1. CuMg2GaTe4 [I-42m]: DFT-r2SCAN (remark: doubtful) electron band mass 0.25 m₀
2. C5Cl8F4N2O [C2/c]: rVV10 electron band mass 2.00 m₀
3. SnY4S7 [P-3m1]: r2SCAN+rVV10 electron band mass 0.45 m₀
4. orthorhombic Al5Sb3Se3 [Pmm2, orthorhombic]: r2SCAN+D4 electron band mass 0.26 m₀
5. rhombohedral AlB6P7 [R3, rhombohedral]: DFT-PBEsol electron band mass 0.33 m₀
6. Sr3Sb2O4Te2 [R-3m]: r2SCAN+D3(BJ) electron band mass 0.47 m₀
7. TiPdPb [F-43m]: TASK electron band mass 0.94 m₀
8. ordered Hf0.8Zr0.2Se2, nanosheet, isotropic in-plane strain of +1.5%: DFT-r2SCAN (remark: doubtful) electron band mass 0.42 m₀
9. BaPbHf2O6 [Fm-3m]: DFT-HSE06 electron band mass 0.37 m₀
10. rhombohedral LuGaB2O6 [R-3, rhombohedral]: DFT-PBEsol electron band mass 0.58 m₀
11. rhombohedral COS [R3m, rhombohedral], +1% (10-10) biaxial strain: rVV10 electron band mass 1.45 m₀
12. rhombohedral nickel oxide NiO [R-3m, rhombohedral], +0.75% [1-100] uniaxial strain: TM (remark: doubtful) electron band mass 0.99 m₀